First-principles data

crystal & case & method & remark & effective U for charge state 0 [eV] \\
\hline
carbon substituted for silicon near the interface of SiO$_{2}$ with the (1-100) face of 4H-SiC & a-SiO$_{2}$ side, 5.8 Å from interface 1, site with 4 O nearest neighbors & hybrid DFT (HSE06) & one site in one model; includes a wider rearrangement of the stack; not converged with the cell's size; its depth differs with its charge; this method missed its lab check & 4.11 \\